| Formula | Space group | Functional | Result | measured |
|---|---|---|---|---|
| Ti3AlC2 | P63/mmc | DFT-LDA | volumetric mass density 4.44 g/cm³; signed distance to the hull of all other phases (positive above) -9 meV per atom; density of states at the Fermi level 0.29 per eV per atom | density = 4.2 g/cm³ (312 MAX phase) |
| BaSnS2 | P21/c | r2SCAN meta-GGA | volumetric mass density 4.48 g/cm³; signed distance to the hull of all other phases (positive above) -19 meV per atom; cohesion energy 4.31 eV per atom | density = 4.6298 g/cm³ (monoclinic, from X-ray cell) |
| NaSr7Sn8F48 | Fm-3m | r²SCAN0 | volumetric mass density 3.16 g/cm³; signed distance to the hull of all other phases (positive above) 52 meV per atom | - |
| Ga<sub>2</sub>Cu<sub>2</sub>Dy | I4/mmm, No. 139 | r2SCAN meta-GGA | volumetric mass density 8.49 g/cm³; signed distance to the hull of all other phases (positive above) 14 meV per atom; density of states at the Fermi level 0.46 per eV per atom | - |
| 2H-InAgO<sub>2</sub> | - | r2SCAN meta-GGA | volumetric mass density 7.17 g/cm³; signed distance to the hull of all other phases (positive above) -31 meV per atom; cohesion energy 3.98 eV per atom | - |
| Y4CS3 | R-3m | r²SCAN+rVV10 | volumetric mass density 4.84 g/cm³; cohesion energy 6.23 eV per atom; density of states at the Fermi level 0.285 per eV per atom | - |
| ReZn<sub>3</sub>Cd<sub>8</sub>Te<sub>12</sub> | P1, No. 1 | r²SCAN+rVV10 | volumetric mass density 6.04 g/cm³; signed distance to the hull of all other phases (positive above) 166 meV per atom; cohesion energy 2.56 eV per atom | - |
| Ga<sub>7</sub>Ni<sub>4</sub>La<sub>3</sub> | C2/m, No. 12 | r²SCAN+rVV10 | volumetric mass density 7.58 g/cm³; signed distance to the hull of all other phases (positive above) 87 meV per atom; cohesion energy 4.39 eV per atom; density of states at the Fermi level 0.54 per eV per atom | - |
| orthorhombic ZnAs | - | r2SCAN meta-GGA | volumetric mass density 6.00 g/cm³; signed distance to the hull of all other phases (positive above) 23 meV per atom; cohesion energy 2.37 eV per atom | - |
| Hf7Te | Fm-3m | r2SCAN meta-GGA | volumetric mass density 13.10 g/cm³; signed distance to the hull of all other phases (positive above) 135 meV per atom; cohesion energy 5.93 eV per atom; density of states at the Fermi level 1.16 per eV per atom | - |
| Hf2N2S | Immm | r2SCAN meta-GGA | volumetric mass density 8.36 g/cm³; signed distance to the hull of all other phases (positive above) 44 meV per atom; cohesion energy 7.00 eV per atom | - |
| CaSrSi | Pnma, No. 62 | r²SCAN+rVV10 | volumetric mass density 2.88 g/cm³; signed distance to the hull of all other phases (positive above) -20 meV per atom; cohesion energy 3.56 eV per atom | - |